Simulation summary

formula & symmetry & functional & result \\
\hline
ZrTaTe4 & C2/m & r²SCAN+rVV10 & mean atoms-in-molecules (AIM) charge on Zr 1.67 e; mean atoms-in-molecules (AIM) charge on Ta 1.38 e; mean atoms-in-molecules (AIM) charge on Te -0.76 e \\
rhombohedral BiSnZnSb & R3m & r²SCAN+rVV10 & mean atoms-in-molecules (AIM) charge on Zn 0.25 e; mean atoms-in-molecules (AIM) charge on Sn 0.32 e; mean atoms-in-molecules (AIM) charge on Bi -0.26 e; mean atoms-in-molecules (AIM) charge on Sb -0.32 e \\
monoclinic MnMoY$_{2}$Si$_{2}$C & Cm & r2SCAN meta-GGA & mean atoms-in-molecules (AIM) charge on Y 1.71 e; mean atoms-in-molecules (AIM) charge on Mo 0.26 e; mean atoms-in-molecules (AIM) charge on Mn 0.31 e; mean atoms-in-molecules (AIM) charge on Si -1.14 e; mean atoms-in-molecules (AIM) charge on C -1.72 e \\
tetragonal Sn$_{4}$Pd$_{3}$IrSr$_{2}$ & P-4m2 & r2SCAN meta-GGA & mean atoms-in-molecules (AIM) charge on Sr 1.43 e; mean atoms-in-molecules (AIM) charge on Ir -1.13 e; mean atoms-in-molecules (AIM) charge on Pd -0.88 e; mean atoms-in-molecules (AIM) charge on Sn 0.23 e \\
CmSiO4 & I41/amd & r2SCAN meta-GGA & Bader partial charge averaged over Cm sites 2.40 e; mean atoms-in-molecules (AIM) charge on Si 3.31 e; mean atoms-in-molecules (AIM) charge on O -1.43 e \\
monoclinic CH$_{5}$N$_{7}$O$_{3}$ & C2/c & r²SCAN+rVV10 & mean atoms-in-molecules (AIM) charge on C 1.79 e; mean atoms-in-molecules (AIM) charge on H 0.50 e; mean atoms-in-molecules (AIM) charge on O -0.58 e; mean atoms-in-molecules (AIM) charge on N -0.37 e \\
tetragonal Al$_{2}$CuPd & P4/mmm & r2SCAN meta-GGA & mean atoms-in-molecules (AIM) charge on Pd -1.93 e; mean atoms-in-molecules (AIM) charge on Cu -1.37 e; mean atoms-in-molecules (AIM) charge on Al 1.65 e \\
rhombohedral RuCo$_{3}$Hf$_{2}$ & R-3m & r2SCAN meta-GGA & mean atoms-in-molecules (AIM) charge on Hf 1.46 e; mean atoms-in-molecules (AIM) charge on Co -0.53 e; mean atoms-in-molecules (AIM) charge on Ru -1.31 e \\
hexagonal Co$_{5}$W & P-62m & r2SCAN meta-GGA & mean atoms-in-molecules (AIM) charge on W 0.63 e; mean atoms-in-molecules (AIM) charge on Co -0.13 e \\
orthorhombic MoB$_{2}$O$_{6}$ & Ibam & r2SCAN meta-GGA & mean atoms-in-molecules (AIM) charge on Mo 2.81 e; mean atoms-in-molecules (AIM) charge on B 2.45 e; mean atoms-in-molecules (AIM) charge on O -1.28 e \\
monoclinic V$_{5}$O$_{12}$ & C2 & r²SCAN+U & mean atoms-in-molecules (AIM) charge on V 2.31 e; mean atoms-in-molecules (AIM) charge on O -0.96 e \\
hexagonal Ir$_{3}$Fe & P6$_{3}$/mmc & r2SCAN meta-GGA & mean atoms-in-molecules (AIM) charge on Fe 0.88 e; mean atoms-in-molecules (AIM) charge on Ir -0.29 e \\
monoclinic Au$_{2}$LaBa & P2$_{1}$/m & r2SCAN meta-GGA & mean atoms-in-molecules (AIM) charge on Ba 1.18 e; mean atoms-in-molecules (AIM) charge on La 1.48 e; mean atoms-in-molecules (AIM) charge on Au -1.33 e \\
WMo3S8 & P-6m2 & r²SCAN+rVV10 & mean atoms-in-molecules (AIM) charge on W 1.46 e; mean atoms-in-molecules (AIM) charge on Mo 1.31 e; mean atoms-in-molecules (AIM) charge on S -0.67 e \\
monoclinic Bi$_{2}$Mn$_{2}$Ca & P2$_{1}$/m & r2SCAN meta-GGA & mean atoms-in-molecules (AIM) charge on Ca 1.40 e; mean atoms-in-molecules (AIM) charge on Mn 0.61 e; mean atoms-in-molecules (AIM) charge on Bi -1.31 e \\
cubic AlRu$_{2}$Sb & Fm-3m & r2SCAN meta-GGA & mean atoms-in-molecules (AIM) charge on Ru -1.19 e; mean atoms-in-molecules (AIM) charge on Al 1.92 e; mean atoms-in-molecules (AIM) charge on Sb 0.46 e \\
trigonal SnScKBr$_{6}$ & P-31c & r²SCAN+rVV10 & mean atoms-in-molecules (AIM) charge on K 0.86 e; mean atoms-in-molecules (AIM) charge on Sc 1.92 e; mean atoms-in-molecules (AIM) charge on Sn 1.23 e; mean atoms-in-molecules (AIM) charge on Br -0.67 e \\
orthorhombic Zn$_{9}$Pd$_{2}$Sc$_{3}$ & Immm & r2SCAN meta-GGA & mean atoms-in-molecules (AIM) charge on Sc 1.57 e; mean atoms-in-molecules (AIM) charge on Pd -0.91 e; mean atoms-in-molecules (AIM) charge on Zn -0.32 e \\
LaYSc2 & Cmmm & r2SCAN meta-GGA & mean atoms-in-molecules (AIM) charge on La 0.01 e; mean atoms-in-molecules (AIM) charge on Y 0.65 e; mean atoms-in-molecules (AIM) charge on Sc -0.33 e \\
tetragonal Al$_{2}$Ir$_{3}$Sc & P4/mmm & r2SCAN meta-GGA & mean atoms-in-molecules (AIM) charge on Sc 1.60 e; mean atoms-in-molecules (AIM) charge on Ir -2.03 e; mean atoms-in-molecules (AIM) charge on Al 2.25 e \\
triclinic TiAuF$_{6}$ & P-1 & r²SCAN+U+rVV10 & mean atoms-in-molecules (AIM) charge on Au 1.32 e; mean atoms-in-molecules (AIM) charge on Ti 2.57 e; mean atoms-in-molecules (AIM) charge on F -0.65 e \\
tetragonal HgSr$_{2}$Li$_{3}$Sb$_{4}$ & P-4m2 & r²SCAN+rVV10 & mean atoms-in-molecules (AIM) charge on Li 0.85 e; mean atoms-in-molecules (AIM) charge on Sr 1.43 e; mean atoms-in-molecules (AIM) charge on Hg -0.36 e; mean atoms-in-molecules (AIM) charge on Sb -1.27 e \\
SrMg2PtSn & I4mm & r2SCAN meta-GGA & mean atoms-in-molecules (AIM) charge on Sr 1.40 e; mean atoms-in-molecules (AIM) charge on Mg 1.47 e; mean atoms-in-molecules (AIM) charge on Pt -2.57 e; mean atoms-in-molecules (AIM) charge on Sn -1.77 e \\
orthorhombic Mn$_{2}$Sc$_{5}$C$_{7}$ & Cmmm & r2SCAN meta-GGA & mean atoms-in-molecules (AIM) charge on Sc 1.67 e; mean atoms-in-molecules (AIM) charge on Mn 0.76 e; mean atoms-in-molecules (AIM) charge on C -1.41 e \\